PBEsol ΔSCF on r2SCAN+rVV10 geometries run on clean Si-Co-Si trilayer-terminated CoSi₂(111), surface Co atom (bonded to 7 Si, and to C of the adsorbate; 0.3 Å below the adsorbate-free surface's top heavy atom) beside reacted W(CO)6 (split into C5O5W (on Co and Si) and CO (on Co)), at a coverage of 0.91/nm² (remark: its lab check passed, but had no case like this; its calibration, in a metal, may not carry over; other products may be lower) finished: binding energy of the Co 2p3/2 photoemission line (zero at the Fermi level, calibrated using one measured line) = 779.10 eV
PBEsol ΔSCF on r2SCAN+rVV10 geometries run on uncovered (0001) face of cobalt, surface Co atom (bonded to H and 9 Co; level with the adsorbate-free surface's top heavy atom; one of 4 alike) beside reacted SiH2Cl2 (split into Cl2Si (on Co) and 2 × H (on Co)), at a coverage of 1.19/nm² (remark: its lab check passed, but had no case like this; its calibration, in a metal, may not carry over; other products may be lower; about the mean of a spin-split line) finished: binding energy of the Co 2p3/2 photoemission line (zero at the Fermi level, calibrated using one measured line) = 778.20 eV